Relaxed structures from a DFT study of these cases:
- Mo(CO)6 adsorbed on a full inhibitor layer of trimethoxy(propyl)silane (bound by Si(nPr)(OMe)3 → SiC5H13O2* + CH3O*; 1.7 per nm²) on bare TiN(100)
- the reaction Mo(CO)6 → Mo(CO)5* + CO* at a full inhibitor layer of trimethoxy(propyl)silane (bound by Si(nPr)(OMe)3 → SiC5H13O2* + CH3O*; 1.7 per nm²) on bare TiN(100)
- the reaction [CH3O]* + Mo(CO)6 → [CH3O]Mo(CO)5* + CO at a full inhibitor layer of trimethoxy(propyl)silane (bound by Si(nPr)(OMe)3 → SiC5H13O2* + CH3O*; 1.7 per nm²) on bare TiN(100)
- Mo(CO)6 adsorbed on a full inhibitor layer of trimethoxy(propyl)silane (bound by Si(nPr)(OMe)3 → SiC5H13O2* + CH3O*; 1.7 per nm²), less one molecule per cell, on bare TiN(100)
- the reaction [CH3O]* + Mo(CO)6 → [CH3O]Mo(CO)5* + CO at a full inhibitor layer of trimethoxy(propyl)silane (bound by Si(nPr)(OMe)3 → SiC5H13O2* + CH3O*; 1.7 per nm²), less one molecule per cell, on bare TiN(100)

They can include metastable forms and reference structures, such as a clean host or a free molecule. Learned potentials proposed many of the starting structures, and made any amorphous part.

A slab (C24H48MoN80O15Si3Ti80), relaxed in r2SCAN+rVV10 with the first 80 atoms held:
251
Lattice="13.3585 0 0 0 13.3585 0 0 0 30" pbc="T T F"
N 0 0 6
N 6.679 0 6
Ti 4.676 0.668 6
Ti 11.355 0.668 6
N 2.672 1.336 6
N 9.351 1.336 6
Ti 0.668 2.004 6
Ti 7.347 2.004 6
N 5.343 2.672 6
N 12.023 2.672 6
Ti 3.34 3.34 6
Ti 10.019 3.34 6
N 1.336 4.008 6
N 8.015 4.008 6
Ti 6.011 4.676 6
Ti 12.691 4.676 6
N 4.008 5.343 6
N 10.687 5.343 6
Ti 2.004 6.011 6
Ti 8.683 6.011 6
N 0 6.679 6
N 6.679 6.679 6
Ti 4.676 7.347 6
Ti 11.355 7.347 6
N 2.672 8.015 6
N 9.351 8.015 6
Ti 0.668 8.683 6
Ti 7.347 8.683 6
N 5.343 9.351 6
N 12.023 9.351 6
Ti 3.34 10.019 6
Ti 10.019 10.019 6
N 1.336 10.687 6
N 8.015 10.687 6
Ti 6.011 11.355 6
Ti 12.691 11.355 6
N 4.008 12.023 6
N 10.687 12.023 6
Ti 2.004 12.691 6
Ti 8.683 12.691 6
Ti 0 0 8.112
Ti 6.679 0 8.112
N 4.676 0.668 8.112
N 11.355 0.668 8.112
Ti 2.672 1.336 8.112
Ti 9.351 1.336 8.112
N 0.668 2.004 8.112
N 7.347 2.004 8.112
Ti 5.343 2.672 8.112
Ti 12.023 2.672 8.112
N 3.34 3.34 8.112
N 10.019 3.34 8.112
Ti 1.336 4.008 8.112
Ti 8.015 4.008 8.112
N 6.011 4.676 8.112
N 12.691 4.676 8.112
Ti 4.008 5.343 8.112
Ti 10.687 5.343 8.112
N 2.004 6.011 8.112
N 8.683 6.011 8.112
Ti 0 6.679 8.112
Ti 6.679 6.679 8.112
N 4.676 7.347 8.112
N 11.355 7.347 8.112
Ti 2.672 8.015 8.112
Ti 9.351 8.015 8.112
N 0.668 8.683 8.112
N 7.347 8.683 8.112
Ti 5.343 9.351 8.112
Ti 12.023 9.351 8.112
N 3.34 10.019 8.112
N 10.019 10.019 8.112
Ti 1.336 10.687 8.112
Ti 8.015 10.687 8.112
N 6.011 11.355 8.112
N 12.691 11.355 8.112
Ti 4.008 12.023 8.112
Ti 10.687 12.023 8.112
N 2.004 12.691 8.112
N 8.683 12.691 8.112
N 0.002 0 10.205
N 6.685 0.001 10.229
Ti 4.663 0.689 10.22
Ti 11.378 0.652 10.228
N 9.356 1.336 10.231
Ti 0.67 1.979 10.234
Ti 7.335 2 10.211
N 5.342 2.674 10.248
Ti 3.343 3.328 10.219
Ti 10.036 3.329 10.227
N 1.334 4.004 10.238
N 8.005 4.001 10.236
Ti 5.971 4.674 10.21
Ti 12.687 4.676 10.232
N 10.691 5.347 10.235
Ti 2.022 6.028 10.235
Ti 8.688 6.002 10.225
N 0.004 6.669 10.237
N 6.672 6.677 10.23
Ti 4.656 7.344 10.22
Ti 11.364 7.348 10.195
N 2.668 8.021 10.247
N 9.355 8.019 10.241
Ti 0.656 8.666 10.237
Ti 7.331 8.688 10.228
N 5.339 9.35 10.24
N 12.023 9.353 10.235
Ti 3.344 10.002 10.202
Ti 10.044 10.034 10.203
N 1.334 10.692 10.239
N 8.024 10.686 10.227
Ti 6.013 11.363 10.221
Ti 12.671 11.373 10.236
N 4 12.022 10.224
Ti 1.992 12.725 10.216
Ti 8.713 12.69 10.206
N 2.666 1.342 10.26
N 12.035 2.665 10.263
N 4.001 5.34 10.263
N 10.69 12.028 10.259
Ti 9.448 1.32 12.211
Ti 1.354 4.002 12.223
Ti 8.04 4.099 12.216
Ti 10.656 5.258 12.218
Ti 6.662 6.661 12.216
Ti 9.241 8.025 12.223
Ti 1.274 10.703 12.204
Ti 8.045 10.699 12.208
Ti 4.011 12.109 12.192
N 4.679 0.664 12.331
N 11.338 0.678 12.324
N 0.681 2.023 12.323
Ti 5.228 2.716 12.284
Ti 12.037 2.694 12.346
N 3.328 3.341 12.334
N 6.026 4.674 12.313
Ti 0.082 6.632 12.281
N 4.679 7.358 12.318
Ti 2.632 7.918 12.294
N 0.657 8.693 12.339
Ti 5.48 9.352 12.288
Ti 12.038 9.47 12.277
N 10.006 10.013 12.322
N 2.025 12.676 12.318
N 8.688 12.698 12.319
Ti 6.671 13.23 12.255
Ti 13.345 13.35 12.323
N 10.007 3.338 12.372
N 12.686 4.671 12.366
N 2 5.993 12.405
N 8.676 6.014 12.4
N 7.357 8.683 12.413
N 12.695 11.348 12.37
N 6.014 11.351 12.364
Ti 2.644 1.313 12.522
Ti 4.011 5.365 12.507
Ti 10.668 12.023 12.548
N 7.381 2.02 12.618
N 11.291 7.329 12.657
N 3.323 10.057 12.65
Si 7.136 1.795 14.289
Si 11.631 7.492 14.32
Si 3.465 9.826 14.334
O 6.77 0.165 14.42
O 2.665 1.365 14.384
O 4.212 5.396 14.389
O 10.584 12.009 14.404
O 11.959 2.581 14.547
O 13.12 6.765 14.529
O 2.686 8.379 14.548
O 11.913 9.127 14.454
O 5.097 9.549 14.523
C 0.004 13.298 14.472
O 5.75 2.64 14.598
H 5.678 6.824 14.643
H 3.126 12.15 14.79
H 1.004 2.478 14.889
H 8.43 4.298 14.904
H 8.933 10.87 14.914
H 9.433 1.698 14.999
H 6.167 5.147 15.002
H 2.568 3.304 15.105
H 0.875 5.146 15.134
C 5.331 5.859 15.061
H 8.886 8.435 15.081
H 5.755 11.896 15.086
H 4.841 0.058 15.175
C 2.049 2.336 15.181
H 12.48 4.94 15.326
H 9.841 6.104 15.281
H 6.686 8.552 15.324
H 0.376 9.554 15.326
H 1.742 11.258 15.254
C 9.562 11.702 15.29
C 5.82 12.956 15.321
C 8.534 2.167 15.43
C 13.305 5.644 15.411
C 2.836 11.249 15.351
H 2.654 6.545 15.456
C 12.671 9.739 15.498
H 12.451 10.805 15.479
H 8.904 12.562 15.462
C 10.408 6.98 15.618
C 5.943 9.281 15.637
O 0.021 13.227 15.612
C 12.035 2.575 15.732
C 8.789 3.655 15.727
C 2.571 7.591 15.74
H 9.867 3.821 15.786
H 4.309 1.91 15.889
C 5.095 2.658 15.881
H 6.458 10.194 15.945
H 4.658 3.642 16.023
C 9.451 8.128 15.975
H 5.114 6.037 16.125
H 2.054 2.025 16.231
H 1.61 7.793 16.214
H 10.034 9.009 16.254
H 9.97 11.391 16.261
H 8.384 1.622 16.368
H 0.02 5.994 16.441
H 3.376 7.828 16.438
H 6.152 13.091 16.354
H 10.936 6.653 16.522
H 5.379 8.88 16.481
H 12.388 9.321 16.469
H 5.818 2.451 16.672
H 7.762 7.031 16.797
C 3.2 11.449 16.832
H 7.064 4.133 16.976
C 8.152 4.103 17.035
H 4.256 11.217 17.006
C 8.492 7.784 17.105
H 3.081 12.512 17.066
H 8.502 5.091 17.322
H 7.947 8.668 17.443
H 2.424 9.568 17.617
Mo 12.264 2.475 17.705
C 0.624 3.553 17.711
H 1.276 10.909 17.651
H 8.434 3.42 17.84
O 1.582 4.198 17.783
C 2.327 10.643 17.784
C 10.668 1.218 17.917
H 9.037 7.383 17.962
O 9.783 0.498 18.098
C 11.339 4.08 18.256
O 10.832 5.088 18.544
H 2.59 10.842 18.823
C 12.861 1.825 19.559
O 13.223 1.43 20.577

A slab (C24H48MoN80O15Si3Ti80), relaxed in r2SCAN+rVV10 with the first 80 atoms held:
251
Lattice="13.3585 0 0 0 13.3585 0 0 0 30" pbc="T T F"
N 0 0 6
N 6.679 0 6
Ti 4.676 0.668 6
Ti 11.355 0.668 6
N 2.672 1.336 6
N 9.351 1.336 6
Ti 0.668 2.004 6
Ti 7.347 2.004 6
N 5.343 2.672 6
N 12.023 2.672 6
Ti 3.34 3.34 6
Ti 10.019 3.34 6
N 1.336 4.008 6
N 8.015 4.008 6
Ti 6.011 4.676 6
Ti 12.691 4.676 6
N 4.008 5.343 6
N 10.687 5.343 6
Ti 2.004 6.011 6
Ti 8.683 6.011 6
N 0 6.679 6
N 6.679 6.679 6
Ti 4.676 7.347 6
Ti 11.355 7.347 6
N 2.672 8.015 6
N 9.351 8.015 6
Ti 0.668 8.683 6
Ti 7.347 8.683 6
N 5.343 9.351 6
N 12.023 9.351 6
Ti 3.34 10.019 6
Ti 10.019 10.019 6
N 1.336 10.687 6
N 8.015 10.687 6
Ti 6.011 11.355 6
Ti 12.691 11.355 6
N 4.008 12.023 6
N 10.687 12.023 6
Ti 2.004 12.691 6
Ti 8.683 12.691 6
Ti 0 0 8.112
Ti 6.679 0 8.112
N 4.676 0.668 8.112
N 11.355 0.668 8.112
Ti 2.672 1.336 8.112
Ti 9.351 1.336 8.112
N 0.668 2.004 8.112
N 7.347 2.004 8.112
Ti 5.343 2.672 8.112
Ti 12.023 2.672 8.112
N 3.34 3.34 8.112
N 10.019 3.34 8.112
Ti 1.336 4.008 8.112
Ti 8.015 4.008 8.112
N 6.011 4.676 8.112
N 12.691 4.676 8.112
Ti 4.008 5.343 8.112
Ti 10.687 5.343 8.112
N 2.004 6.011 8.112
N 8.683 6.011 8.112
Ti 0 6.679 8.112
Ti 6.679 6.679 8.112
N 4.676 7.347 8.112
N 11.355 7.347 8.112
Ti 2.672 8.015 8.112
Ti 9.351 8.015 8.112
N 0.668 8.683 8.112
N 7.347 8.683 8.112
Ti 5.343 9.351 8.112
Ti 12.023 9.351 8.112
N 3.34 10.019 8.112
N 10.019 10.019 8.112
Ti 1.336 10.687 8.112
Ti 8.015 10.687 8.112
N 6.011 11.355 8.112
N 12.691 11.355 8.112
Ti 4.008 12.023 8.112
Ti 10.687 12.023 8.112
N 2.004 12.691 8.112
N 8.683 12.691 8.112
N 0.002 -0.001 10.197
N 6.685 0.001 10.23
Ti 4.662 0.691 10.222
Ti 11.378 0.652 10.227
N 9.355 1.336 10.233
Ti 0.669 1.979 10.235
Ti 7.334 2.001 10.213
N 5.341 2.675 10.247
Ti 3.341 3.327 10.22
Ti 10.034 3.33 10.229
N 1.333 4.004 10.237
N 8.004 4.001 10.236
Ti 5.971 4.672 10.212
Ti 12.686 4.677 10.233
N 10.691 5.347 10.236
Ti 2.022 6.027 10.231
Ti 8.689 6.001 10.226
N 0.005 6.669 10.232
N 6.673 6.676 10.229
Ti 4.657 7.345 10.218
Ti 11.365 7.348 10.191
N 2.668 8.021 10.249
N 9.357 8.019 10.243
Ti 0.656 8.667 10.238
Ti 7.333 8.687 10.226
N 5.339 9.35 10.236
N 12.024 9.352 10.237
Ti 3.345 10.002 10.193
Ti 10.047 10.034 10.205
N 1.336 10.691 10.243
N 8.026 10.686 10.226
Ti 6.013 11.364 10.22
Ti 12.671 11.372 10.238
N 4.001 12.022 10.227
Ti 1.992 12.725 10.219
Ti 8.714 12.691 10.205
N 2.664 1.342 10.262
N 12.034 2.665 10.269
N 4.001 5.34 10.261
N 10.69 12.028 10.261
Ti 9.45 1.321 12.213
Ti 1.351 4 12.224
Ti 8.043 4.098 12.219
Ti 10.657 5.258 12.221
Ti 6.661 6.66 12.213
Ti 9.243 8.022 12.228
Ti 1.279 10.7 12.209
Ti 8.047 10.698 12.204
Ti 4.01 12.11 12.195
N 4.675 0.664 12.335
N 11.342 0.679 12.321
N 0.671 2.022 12.327
Ti 5.221 2.719 12.287
Ti 12.031 2.696 12.349
N 3.324 3.341 12.336
N 6.023 4.676 12.315
Ti 0.09 6.632 12.274
N 4.679 7.359 12.312
Ti 2.635 7.918 12.297
N 0.661 8.694 12.341
Ti 5.484 9.352 12.283
Ti 12.038 9.471 12.28
N 10.008 10.012 12.325
N 2.026 12.675 12.323
N 8.689 12.696 12.321
Ti 6.673 13.232 12.256
Ti 13.343 13.351 12.304
N 10.009 3.336 12.373
N 12.685 4.669 12.368
N 2.002 5.993 12.396
N 8.677 6.015 12.398
N 7.359 8.682 12.408
N 12.696 11.346 12.368
N 6.017 11.352 12.363
Ti 2.64 1.312 12.538
Ti 4.005 5.368 12.506
N 7.379 2.021 12.617
Ti 10.663 12.024 12.564
N 11.299 7.323 12.663
N 3.327 10.066 12.675
Si 7.111 1.81 14.287
Si 11.677 7.472 14.318
Si 3.503 9.809 14.35
O 6.775 0.173 14.424
O 2.623 1.375 14.393
O 4.178 5.419 14.39
O 10.599 12.037 14.406
C 0.053 13.232 14.445
O 13.183 6.769 14.5
O 11.9 9.115 14.464
O 5.14 9.52 14.492
O 5.702 2.632 14.562
O 11.891 2.559 14.627
O 2.722 8.363 14.564
H 8.361 4.331 14.748
H 5.619 6.868 14.653
H 0.923 2.419 14.922
H 6.148 5.193 14.959
H 9.212 8.534 15.036
H 3.083 12.107 15.025
H 4.831 0.054 15.14
H 9.367 1.73 15.134
H 2.46 3.297 15.138
C 5.302 5.888 15.054
H 5.765 11.901 15.088
H 8.646 11.905 15.06
C 1.974 2.312 15.207
H 12.7 4.846 15.168
H 1.067 5.271 15.152
H 6.82 8.599 15.183
C 5.812 12.964 15.313
C 0.063 5.637 15.361
H 8.409 7.014 15.38
H 0.333 9.575 15.381
C 9.679 11.725 15.4
C 8.452 2.246 15.46
C 12.622 9.749 15.523
H 12.394 10.812 15.483
C 2.915 11.133 15.509
C 8.709 3.754 15.626
H 10.393 5.828 15.626
H 2.754 6.611 15.626
C 6.045 9.262 15.561
H 1.822 11.07 15.567
O 0.135 13.062 15.566
H 9.788 3.909 15.674
C 10.552 6.909 15.659
C 9.213 7.673 15.724
H 9.766 10.668 15.693
C 11.914 2.549 15.823
C 5.038 2.679 15.84
C 2.59 7.67 15.813
H 4.269 1.915 15.868
H 4.577 3.658 15.943
H 6.513 10.192 15.893
H 5.103 6.032 16.127
H 1.592 7.841 16.217
H 2 1.989 16.253
H 9.851 12.341 16.292
H 8.232 1.795 16.433
H 0.001 5.947 16.404
H 5.54 8.788 16.405
H 6.121 13.116 16.351
H 3.333 8.026 16.531
H 12.312 9.342 16.489
H 5.761 2.515 16.641
H 11.105 7.064 16.594
H 6.979 4.25 16.855
C 8.066 4.333 16.878
H 4.581 11.132 16.904
C 3.489 11.172 16.934
H 8.315 5.387 16.999
C 8.93 8.181 17.134
H 3.36 13.322 17.145
H 7.971 8.695 17.209
H 9.705 8.885 17.448
H 3.172 10.282 17.488
Mo 11.994 2.594 17.728
C 3.046 12.423 17.683
C 0.457 3.492 17.834
H 8.427 3.807 17.763
H 8.934 7.357 17.85
H 1.961 12.46 17.771
O 1.472 4.044 17.906
C 12.746 0.747 18.151
C 10.228 1.698 18.198
C 11.22 4.415 18.164
O 9.256 1.153 18.51
O 10.81 5.447 18.498
O 13.088 13.053 18.479
H 3.471 12.46 18.688

A slab (C18H48N80O9Si3Ti80), relaxed in r2SCAN+rVV10 with the first 80 atoms held:
238
Lattice="13.3585 0 0 0 13.3585 0 0 0 25" pbc="T T F"
N 0 0 6
N 6.679 0 6
Ti 4.676 0.668 6
Ti 11.355 0.668 6
N 2.672 1.336 6
N 9.351 1.336 6
Ti 0.668 2.004 6
Ti 7.347 2.004 6
N 5.343 2.672 6
N 12.023 2.672 6
Ti 3.34 3.34 6
Ti 10.019 3.34 6
N 1.336 4.008 6
N 8.015 4.008 6
Ti 6.011 4.676 6
Ti 12.691 4.676 6
N 4.008 5.343 6
N 10.687 5.343 6
Ti 2.004 6.011 6
Ti 8.683 6.011 6
N 0 6.679 6
N 6.679 6.679 6
Ti 4.676 7.347 6
Ti 11.355 7.347 6
N 2.672 8.015 6
N 9.351 8.015 6
Ti 0.668 8.683 6
Ti 7.347 8.683 6
N 5.343 9.351 6
N 12.023 9.351 6
Ti 3.34 10.019 6
Ti 10.019 10.019 6
N 1.336 10.687 6
N 8.015 10.687 6
Ti 6.011 11.355 6
Ti 12.691 11.355 6
N 4.008 12.023 6
N 10.687 12.023 6
Ti 2.004 12.691 6
Ti 8.683 12.691 6
Ti 0 0 8.112
Ti 6.679 0 8.112
N 4.676 0.668 8.112
N 11.355 0.668 8.112
Ti 2.672 1.336 8.112
Ti 9.351 1.336 8.112
N 0.668 2.004 8.112
N 7.347 2.004 8.112
Ti 5.343 2.672 8.112
Ti 12.023 2.672 8.112
N 3.34 3.34 8.112
N 10.019 3.34 8.112
Ti 1.336 4.008 8.112
Ti 8.015 4.008 8.112
N 6.011 4.676 8.112
N 12.691 4.676 8.112
Ti 4.008 5.343 8.112
Ti 10.687 5.343 8.112
N 2.004 6.011 8.112
N 8.683 6.011 8.112
Ti 0 6.679 8.112
Ti 6.679 6.679 8.112
N 4.676 7.347 8.112
N 11.355 7.347 8.112
Ti 2.672 8.015 8.112
Ti 9.351 8.015 8.112
N 0.668 8.683 8.112
N 7.347 8.683 8.112
Ti 5.343 9.351 8.112
Ti 12.023 9.351 8.112
N 3.34 10.019 8.112
N 10.019 10.019 8.112
Ti 1.336 10.687 8.112
Ti 8.015 10.687 8.112
N 6.011 11.355 8.112
N 12.691 11.355 8.112
Ti 4.008 12.023 8.112
Ti 10.687 12.023 8.112
N 2.004 12.691 8.112
N 8.683 12.691 8.112
N 6.683 0.003 10.233
Ti 11.347 0.644 10.2
Ti 4.658 0.695 10.232
N 9.348 1.337 10.232
Ti 0.698 1.994 10.197
Ti 7.339 1.995 10.189
N 12.036 2.665 10.234
Ti 3.348 3.328 10.226
Ti 10.018 3.337 10.225
N 1.338 4.008 10.232
N 8.001 4 10.238
Ti 5.975 4.669 10.215
Ti 12.691 4.696 10.218
N 10.69 5.349 10.23
Ti 2.025 6.022 10.239
Ti 8.69 6.004 10.224
N 0.007 6.673 10.229
N 6.673 6.676 10.23
Ti 4.657 7.345 10.22
Ti 11.364 7.353 10.195
N 2.669 8.019 10.246
N 9.355 8.02 10.239
Ti 0.657 8.664 10.245
Ti 7.334 8.688 10.228
N 12.021 9.347 10.239
N 5.339 9.351 10.239
Ti 3.343 10.002 10.192
Ti 10.043 10.038 10.211
N 1.334 10.69 10.236
N 8.021 10.687 10.229
Ti 12.665 11.345 10.224
Ti 6.007 11.368 10.229
N 4.004 12.022 10.226
Ti 2.016 12.715 10.203
Ti 8.707 12.689 10.208
N 0.001 13.356 10.23
N 2.67 1.342 10.266
N 5.347 2.673 10.253
N 4.004 5.339 10.266
N 10.688 12.025 10.259
Ti 9.454 1.319 12.215
Ti 12.044 2.685 12.207
Ti 1.355 4.003 12.216
Ti 8.041 4.092 12.217
Ti 10.659 5.25 12.211
Ti 6.663 6.659 12.214
Ti 9.241 8.023 12.222
Ti 1.265 10.714 12.201
Ti 8.045 10.702 12.21
Ti 4.01 12.118 12.197
Ti 13.343 13.353 12.216
N 0.651 2.005 12.337
Ti 5.223 2.713 12.292
N 6.027 4.671 12.323
Ti 0.089 6.631 12.265
N 4.679 7.363 12.322
Ti 2.63 7.912 12.289
Ti 5.481 9.348 12.28
Ti 12.036 9.468 12.28
N 10.008 10.01 12.335
N 1.996 12.68 12.339
N 8.686 12.701 12.329
Ti 6.67 13.234 12.261
N 4.673 0.671 12.358
N 11.368 0.688 12.351
N 3.325 3.336 12.352
N 10.028 3.329 12.396
N 12.687 4.659 12.372
N 2.002 5.989 12.407
N 8.679 6.008 12.405
N 0.655 8.692 12.356
N 7.358 8.682 12.413
N 6.012 11.353 12.37
N 12.703 11.369 12.391
Ti 2.622 1.309 12.522
Ti 4.013 5.37 12.493
Ti 10.675 12.026 12.523
N 7.405 2.025 12.691
N 11.303 7.318 12.665
N 3.319 10.064 12.658
Si 7.12 1.779 14.341
Si 11.653 7.435 14.318
Si 3.464 9.828 14.327
O 2.541 1.345 14.428
O 4.199 5.429 14.41
O 10.596 12.021 14.412
O 6.722 0.151 14.459
O 11.853 9.071 14.528
O 5.097 9.556 14.533
O 5.749 2.656 14.634
O 13.156 6.738 14.555
H 5.658 6.872 14.639
O 2.688 8.385 14.579
H 8.967 8.151 14.842
H 8.967 4.026 14.941
H 6.183 5.194 14.934
H 0.746 2.205 14.992
H 2.159 3.297 14.985
C 5.337 5.892 15.044
H 9.425 10.428 14.997
H 3.062 12.148 14.968
H 4.736 0.113 15.055
H 9.323 1.369 15.142
H 12.739 4.758 15.07
H 10.228 5.688 15.14
H 5.612 11.923 15.066
H 8.638 12.027 15.075
C 1.829 2.261 15.19
H 1.079 5.269 15.155
H 6.843 8.781 15.223
C 9.595 11.496 15.216
C 0.051 5.576 15.347
H 0.346 9.48 15.34
H 1.703 11.162 15.316
C 5.687 12.986 15.286
H 12.47 10.785 15.428
C 2.797 11.182 15.418
C 10.45 6.691 15.523
C 12.652 9.713 15.518
C 8.515 1.995 15.555
H 2.834 6.621 15.601
C 5.978 9.312 15.619
H 8.291 6.821 15.746
C 9.152 7.496 15.709
C 9.03 3.409 15.848
C 2.607 7.666 15.81
H 4.257 1.939 15.871
C 4.999 2.733 15.853
H 4.489 3.694 15.86
H 10.097 3.365 16.093
H 5.168 6.042 16.125
H 6.315 10.255 16.057
H 1.601 7.771 16.222
H 1.978 2.082 16.267
H 9.867 11.574 16.281
H 5.936 13.131 16.343
H 13.295 5.812 16.409
H 5.505 8.7 16.391
H 8.245 1.49 16.492
H 10.927 6.524 16.497
H 3.329 8.052 16.535
H 12.368 9.372 16.519
H 5.669 2.65 16.714
H 7.232 4.256 16.732
H 10.065 9.023 16.944
C 3.166 11.202 16.906
C 8.282 4.094 16.984
C 9.203 8.354 16.966
H 4.254 11.155 17.023
H 8.312 8.974 17.077
H 3.041 13.35 17.114
H 8.719 5.066 17.217
H 2.771 10.31 17.405
H 1.55 12.51 17.514
C 2.638 12.455 17.595
H 8.32 3.486 17.892
H 9.288 7.722 17.855
H 2.904 12.48 18.654
